According to PBE, the monoclinic ordered NiGe0.5Si0.5 (001) surface (space group P2_1) (d_slab = 9.4 Å) has a mean NN distance of 2.312 Å, a distance between the top and bottom atomic planes of the slab of 8.664 Å and a smallest interatomic separation of 2.211 Å.
At the PBEsol level, the (110) surface of beta-HgS (space group F-43m) (18.7 Å film) shows a mean NN distance of 2.508 Å, a distance between the top and bottom atomic planes of the slab of 16.97 Å and a smallest interatomic separation of 2.470 Å.
According to r2SCAN+D3(BJ), a 2D form of rhombohedral Bi2S3 (space group R-3m) (N = 2 layers) has a mean NN distance of 2.773 Å, a vertical height h between the lowest and highest atoms of 15.97 Å and a mean interlayer d-spacing of 9.367 Å.
According to PBEsol, the hexagonal WN (10-10) surface (space group P6_3mc) (d_slab = 5.0 Å) has a mean NN distance of 1.913 Å, a distance between the top and bottom atomic planes of the slab of 3.453 Å and a smallest interatomic separation of 1.913 Å.
According to LDA, the rhombohedral MgSnSSe (11-20) surface (space group R3m) (d_slab = 5.9 Å) has a mean NN distance of 2.541 Å, a distance between the top and bottom atomic planes of the slab of 4.797 Å and a smallest interatomic separation of 2.454 Å.
According to PBEsol, the orthorhombic CaSb2 (100) surface (space group Cmcm) (d_slab = 9.1 Å) has a mean NN distance of 2.993 Å, a distance between the top and bottom atomic planes of the slab of 6.934 Å and a smallest interatomic separation of 2.863 Å.
At the PBEsol level, a (110)-oriented film of Ra (~11 Å thick, outermost Ra replaced by Ba) shows a mean NN distance of 4.259 Å, a vertical height h between the lowest and highest atoms of 6.850 Å and a minimum distance d_min from a substitution site to any atom in the rest of the slab of 4.259 Å.
At the PBE level, the rhombohedral Li5Bi (10-10) surface (space group R32) (d_slab = 9.1 Å) shows a mean NN distance of 2.813 Å, a distance between the top and bottom atomic planes of the slab of 8.524 Å and a smallest interatomic separation of 2.562 Å.
According to PBE, the trigonal Rb2SnF6 (10-10) surface (space group P-3m1) (d_slab = 5.4 Å) has a mean NN distance of 2.211 Å, a distance between the top and bottom atomic planes of the slab of 3.244 Å and a smallest interatomic separation of 1.985 Å.
According to PBEsol, the B27 FeB (010) surface (d_slab = 8.8 Å) has a mean NN distance of 1.928 Å, a distance between the top and bottom atomic planes of the slab of 7.301 Å and a smallest interatomic separation of 1.766 Å.
According to r2SCAN, the (110) surface of MgO (space group Fm-3m) (19.3 Å film) has a mean NN distance of 2.068 Å, a distance between the top and bottom atomic planes of the slab of 17.74 Å and a smallest interatomic separation of 1.999 Å.
According to PBEsol, the rhombohedral Rh2O3 (0001) surface (space group R-3c) (d_slab = 9.2 Å) has a mean NN distance of 1.972 Å, a distance between the top and bottom atomic planes of the slab of 7.962 Å and a smallest interatomic separation of 1.909 Å.
At the PBEsol level, the (11-20) surface of TaNbCN (space group R3m) (9.4 Å film) shows a mean NN distance of 2.100 Å, a distance between the top and bottom atomic planes of the slab of 7.790 Å and a smallest interatomic separation of 2.030 Å.
At the PBEsol level, the tetragonal ScVMnCo (110) surface (space group P4mm) (d_slab = 4.1 Å) (remark: doubtful) shows a mean NN distance of 2.267 Å, a distance between the top and bottom atomic planes of the slab of 2.649 Å and a smallest interatomic separation of 2.112 Å.
At the PBE level, the (001) surface of MoTe2 (space group Pa-3) (10.1 Å film) (remark: doubtful: the cells may differ in a second way, such as a distortion that only some of them made, so their differences needn't come from the stated change) shows a mean NN distance of 2.711 Å, a distance between the top and bottom atomic planes of the slab of 7.817 Å and a smallest interatomic separation of 2.651 Å.
At the PBE level, the monoclinic CdHg2Zn3Se6 (010) surface (space group Cm) (d_slab = 6.3 Å) shows a mean NN distance of 2.485 Å, a distance between the top and bottom atomic planes of the slab of 4.690 Å and a smallest interatomic separation of 2.415 Å.